First-principles data

Task: estimate the AM05 result for a Sb-for-Ti substitution in ScAgTiS4 (space group Imma) (1 out of 4).
Answer: energy of substitution 3.51 eV

Q: What does rev-vdW-DF2 give for In substituting for Zn in Sc2Rh4ZnSn (space group R-3m) (1 in 4) (remark: doubtful: it includes the strain energy of another functional's geometry)?
A: The energy of substitution is 0.09 eV.

Q: What does PET-OMat-S+D3(BJ) (machine-learned potential) give for Se substituting for S (site 2 of 3) in Ga8Te5S3 (space group P3m1) (1 in 9)?
A: The energy of substitution is 0.11 eV.

Task: estimate the HSE06 result for a Cs-for-K substitution in KBrF4 (potassium tetrafluorobromate) (space group I4/mcm) (1 out of 4).
Answer: energy of substitution 0.09 eV

Q: What does PBEsol give for Si substituting for Mg in post-perovskite MgGeO3 (space group Cmcm) (1 in 6)?
A: The energy of substitution is 3.93 eV.

Q: What does r²SCAN give for a Pb-for-Al substitution in LaAg3Al2 (space group P6/mmm) (1 out of 12)?
A: The energy of substitution is 0.90 eV.

Task: estimate the HSE06 result for a Bi-for-Ti substitution in δ′-dititanium nitride (space group I41/amd) (1 out of 20) (remark: doubtful: it includes the strain energy of another functional's geometry).
Answer: energy of substitution 5.55 eV

Task: estimate the PBEsol result for a P-for-N substitution in Sr3MnN3 (space group P63/m) (1 out of 12).
Answer: energy of substitution 0.95 eV